Simulation summary

With CCSD(T)//PBE0-D3(BJ), we obtain for the gas-phase reaction SeMeBr → SeMe + Br an enthalpy of bond dissociation at 298 K of 209.9 kJ mol⁻¹.
With ωB97M-V//PBE0-D3(BJ), we obtain for the gas-phase reaction Ta(NEt)Br3 → Ta(NEt)Br2 + Br an enthalpy of bond dissociation at 298 K of 393.1 kJ mol⁻¹, a ΔrG (298 K, 1 bar) of 349 kJ mol⁻¹, a ΔrG (500 K, 1 bar) of 318 kJ mol⁻¹ and a ΔrG (700 K, 1 bar) of 287 kJ mol⁻¹.
Calculations on the gas-phase reaction AlH2(iBu) → AlH2 + iBu with CCSD(T)//PBE0-D3(BJ) (remark: not checked against measurements) yield an enthalpy of bond dissociation at 298 K of 324.6 kJ mol⁻¹.
Calculations on the gas-phase reaction MoF3(OH)2 → MoF2(OH)2 + F with r2SCAN-D4//PBE0-D3(BJ) yield an enthalpy of bond dissociation at 298 K of 457.1 kJ mol⁻¹.
Calculations on the gas-phase reaction Fe(PF3)3 → Fe(PF3)2 + PF3 with r2SCAN-D4//PBE0-D3(BJ) (remark: this method missed its lab check) yield an enthalpy of bond dissociation at 298 K of 177.1 kJ mol⁻¹.
Calculations on the gas-phase reaction BCl3 → BCl2 + Cl with PBE0-D3(BJ) (remark: not checked against measurements) yield an enthalpy of bond dissociation at 298 K of 488.6 kJ mol⁻¹ and a ΔS_rxn at 298 K and 1 bar of 146 J/(mol K).
Calculations on the gas-phase reaction B(NMe2)(OH)2 → B(OH)2 + NMe2 with ωB97M(2)//PBE0-D3(BJ) (remark: not checked against measurements) yield an enthalpy of bond dissociation at 298 K of 492.1 kJ mol⁻¹.
Calculations on the gas-phase reaction SbCl3(py) → SbCl3 + pyridine (py: pyridine) with ωB97M(2)//PBE0-D3(BJ) (remark: not checked against measurements) yield an enthalpy of bond dissociation at 298 K of 49.2 kJ mol⁻¹.